Calculated properties

Compound & Space group & System & Theory & Result \\
\hline
rhombohedral AlAsIn$_{4}$N$_{4}$ & R3m & -2.4% uniaxial strain along [0001] & PET-OMat-S (machine-learned potential) & volume 16.8 A^3/atom \\
wolframite InO$_{4}$Ta & - & +2% biaxial strain in the (010) plane & WC & strain energy per atom 8.247 meV per atom; average in-plane stress (tensile positive) 5.376 GPa \\
monoclinic Ca$_{2}$HgI$_{2}$O$_{2}$ & C2/m & - & DFT (PBEsol) & computed direct band gap 2.626 eV \\
rhombohedral At$_{3}$P & R$\bar{3}$ & - & rev-vdW-DF2 & computed direct band gap 1.352 eV \\
trigonal Ba-Y-Zn-Ga compound BaYZn$_{2}$Ga$_{2}$ & P$\bar{3}$m1 & - & DFT (PBEsol) & density of states within about 0.2 eV of the Fermi energy 0.456 states/eV per atom \\
tetragonal Br$_{2}$CrFGa & P4/mmm & spins alternating (001) planes & PBEsol+SOC & net magnetization 0.00 μB/atom \\
Al3B3N3SbP2 & P31m & -0.75% biaxial strain in the (0001) plane & TASK & optical absorption threshold at 10 per micron 3.268 eV; spectral reflectance at 589 nm 23.31 %; n at 589 nm 2.865; 589 nm extinction coefficient 0.078; n at 193 nm 2.312; 193 nm extinction coefficient 1.557 \\
Zn5In2S8 & I-4m2 & - & TM & hole eff. mass (directional harmonic avg.) 0.551 m_e \\
tetragonal CS$_{2}$ & P4$_{2}$/mnm & at 2 GPa & LDA+SOC & electron effective mass 0.79 m_e \\
cubic AsCs$_{2}$F$_{6}$Rb & Fm$\bar{3}$m & - & hybrid DFT (HSE06) & computed energy band gap 5.77 eV \\
tetragonal strontium hafnium oxide (Sr$_{2}$HfO$_{4}$) & I4/mmm & at 15 GPa & hybrid DFT (HSE06) & C33 358.5 GPa; C44 66.37 GPa; polycrystalline Poisson's ratio ν (Hill average) 0.298; polycrystalline longitudinal elastic wave velocity v$_{l}$ 6.704 km s⁻¹; polycrystalline transverse sound velocity 3.599 km s⁻¹; Θ$_{D}$ (elastic) 498.6 K \\
double perovskite Sr2AlTaO6 & Fm-3m & +1% uniaxial strain along [110] & SevenNet-l3i5 (machine-learned potential) & strain energy per atom 0.966 meV per atom; axial stress under uniaxial loading (tensile positive) 2.535 GPa \\
tetragonal magnesium zirconium nitride (MgZr$_{4}$N$_{5}$) & I4/m & - & hybrid DFT (HSE06) & volume 11.6 A^3/atom \\
triclinic C$_{6}$H$_{8}$F$_{4}$Hg$_{2}$N$_{2}$ & P$\bar{1}$ & - & HSE06+D3(BJ) & volume 10.0 A^3/atom \\
cubic Nb-Ga-Pb compound Nb$_{6}$GaPb & Pm$\bar{3}$ & - & DFT (r2SCAN) & volume 18.2 A^3/atom \\
tetragonal Cu-Co-Al compound Cu$_{5}$CoAl$_{4}$ & P4/mmm & - & PBEsol+DMFT & largest local d moment surviving at long times in the paramagnet 0.675 Bohr magnetons; largest unscreened (instantaneous) d-shell local moment 1.491 Bohr magnetons; quasiparticle mass enhancement factor m*/m$_{b}$ 1.621 \\